{"compound": "chalcopyrite MgSiP2", "space_group": "I-42d", "system": "P vacancy", "method": "r2SCAN with HSE06 band edges", "transition level above valence band (+3/+2) [eV]": 0.30, "transition level below conduction band (+3/+2) [eV]": 1.70, "transition level above valence band (+2/+1) [eV]": 0.33, "transition level below conduction band (+2/+1) [eV]": 1.67, "transition level above valence band (+1/0) [eV]": 1.13, "transition level below conduction band (+1/0) [eV]": 0.87}
{"compound": "RbAgSe₄", "space_group": "P2₁2₁2₁, no. 19", "system": "F dopant on a Se site (F_{Se}), 4a position with (x, y, z) = (0.19, 0.86, 0.1)", "method": "r2SCAN+rVV10 with HSE06 band edges", "remark": "further charges may be stable", "transition level above valence band (+1/0) [eV]": 0.38, "transition level below conduction band (+1/0) [eV]": 1.57, "transition level above valence band (0/-1) [eV]": 0.90, "transition level below conduction band (0/-1) [eV]": 1.05}